Calculated properties

Q: What does DFT (r2SCAN) give for Fe$_{5}$Si [P4/mmm, tetragonal]?
A: The magnetization is 2.07 T and the Fermi-level spin polarization is -23 %.

Q: What does DFT (r2SCAN) give for Ni$_{9}$Ga$_{2}$Ge [P4/mmm, tetragonal]?
A: The magnetization is 0.20 T and the Fermi-level spin polarization is -68 %.

Q: What does DFT (r2SCAN) give for Y2CoIr4Si3 [P-4m2]?
A: The magnetization is 0.14 T and the Fermi-level spin polarization is 2 %.

Q: What does DFT (r2SCAN) give for Hf$_{2}$RhAl$_{3}$ [P6$_{3}$/mmc, hexagonal]?
A: The magnetization is 0.17 T and the Fermi-level spin polarization is 4 %.

Q: What does DFT (r2SCAN) give for Th$_{6}$Cd$_{23}$ [Fm$\bar{3}$m, cubic]?
A: The magnetization is 0.036 T and the Fermi-level spin polarization is -12 %.

Task: estimate the DFT (r2SCAN) result for TiFe$_{2}$Pt$_{8}$ [C2/m, monoclinic].
Answer: magnetization 0.56 T and Fermi-level spin polarization -11 %

Q: What does DFT (r2SCAN) give for Ni$_{6}$Pt [C2/m, monoclinic]?
A: The magnetization is 0.72 T and the Fermi-level spin polarization is -75 %.

Task: estimate the r2SCAN+rVV10 result for Tl2BaUCl8 [Pmmm].
Answer: magnetization 0.064 T

Q: What does DFT (r2SCAN) give for MnFe3Co8Ga4 [R-3m]?
A: The magnetization is 1.28 T and the Fermi-level spin polarization is -7 %.

Task: estimate the r2SCAN+U result for MnPo2O6 [P21/c].
Answer: magnetization 0.28 T

Task: estimate the DFT (r2SCAN) result for Cr$_{3}$Zn$_{2}$N [P4$_{1}$32, cubic].
Answer: magnetization 0.48 T and Fermi-level spin polarization 40 %

Task: estimate the r2SCAN+U result for CoPtF6 [P-31c].
Answer: magnetization 0.36 T